Computed values

We ran r²SCAN+rVV10 on the band of the rock of CH2 bonded to C and N (mixed with the rock of CH3 bonded to C; the lower in wavenumber of 2 such; 4 modes per cell) at the reacting site after the step Hf(NEtMe)4 → Hf(NEtMe)3* + NEtMe* on clean Ge(100)-p(2×2) with buckled dimers (1.3 nm² surface cell) (remark: the product may have lower forms) and found that its lowest harmonic frequency in the band is 782 cm⁻¹ and its harmonic wavenumber of the highest mode in the band is 803 cm⁻¹.

When the band of the bend of CH bonded to two C and Zr (mixed with the C-C stretch of CH bonded to two C and Zr; the highest in wavenumber of 6 such; 2 modes per cell) at the reacting site after the step O-SiMe3* + ZrCp(NMe2)3 → O-Zr(C5H5)(NMe2)2* + SiMe3(NMe2) (earlier: SiMe3(NMe2) binds at O-H and loses NMe2 as HNMe2) on OH-terminated α-cristobalite SiO2(101) with 4.9 single Si-OH groups per nm² (1.6 nm² surface cell) is calculated with r²SCAN+rVV10 (remark: such values missed their lab check in r2SCAN+rVV10; the product may have lower forms), the lowest harmonic frequency in the band is 1463 cm⁻¹ and the harmonic wavenumber of the highest mode in the band is 1469 cm⁻¹.

We ran r²SCAN+rVV10 on the band of the antisymmetric deformation of CH3 bonded to Si (mixed with the antisymmetric deformation of CH3 bonded to N; 7 modes per cell) at the reacting site after the step SiMe3(NMe2) → SiMe3* + NMe2* on bare monoclinic ZrO2(-111) (1.3 nm² cell) (remark: such values missed their lab check in r2SCAN+rVV10; the product may have lower forms) and found that its lowest harmonic frequency in the band is 1427 cm⁻¹, its harmonic wavenumber of the highest mode in the band is 1455 cm⁻¹, its harmonic infrared absorption frequency for surface-normal polarisation is 1449 cm⁻¹ and its harmonic frequency for in-plane polarization is 1444 cm⁻¹.